Calculated properties

The (001) surface of InCrO3 (Pnma) (5.2 Å film) was studied in HLE17 (remark: not the ground state), where its net moment equals 0.60 μB per atom.
Within r²SCAN, the (010) surface of In3GaN2As2 (Cm) (3.8 Å film) is found to have an ionization potential of 5.51 eV.
Within optPBE-vdW, Sn substituting for Al in Fe2CoAl4 (I4/mmm) (1 in 16) (remark: doubtful: the average over energy may be far from the value at the Fermi level itself, and can even change the other way) is found to have a density of states within about 0.4 eV of the Fermi level of 0.629 states/eV per atom.
ZrSnS3Te (Cm) was studied in rev-vdW-DF2, where its volume equals 24.9 Å³ per atom.
Within HSE, the (100) surface of Ir3 Mg2 Zn6 (#12) (8.6 Å thick film) (remark: doubtful: it includes the strain energy of another functional's geometry) is found to have a surface energy of 1.47 J/m².
The (10-10) surface of Hf6 Pt1 Te2 (#189) (13.2 Å thick film) was studied in r²SCAN, where its work function equals 3.89 eV.
A P atom occupying a Si lattice site (P(Si)) (site 1 of 2) in C4 Mo1 Nb1 Si2 (#156) (substituted fraction x = 1/8) was studied in r²SCAN, where its lattice constant a equals 3.138 Å, its lattice constant c equals 11.16 Å, its mean distance from the doped site to its 4 nearest neighbours equals 1.825 Å and its change in volume per atom equals -0.732 %.
Within HSE, the (100) surface of Al2 As1 P1 (#31) (3.9 Å thick film) is found to have a computed band gap of 2.88 eV.
Within r²SCAN, neutral antisite Te on the Re sublattice (Te(Re)) in Hf1 Re3 S4 Te4 (#160) (supercell size: 24 atoms) is found to have a mean outward shift of the defect site's first shell of neighbours of 0.283 Å and a largest shift of a host atom of 0.387 Å.
Within HSE, a neutral C interstitial (C(i)) in Ga1 In2 Mg6 (#189) (supercell size: 27 atoms) (remark: doubtful) is found to have a density of states within about 0.4 eV of the Fermi level of 0.301 states/eV per atom.
Within LDA, the (110) surface of Ga1 Ge2 Sb1 (#122) (8.4 Å thick film) is found to have a density of states within about 0.2 eV of the Fermi level of 0.177 states/eV per atom.
Within PET-OMat-S (machine-learned potential), the (11-20) surface of Ga1 Se2 Y1 (#166) (8.1 Å thick film) is found to have a surface energy of 0.52 J/m².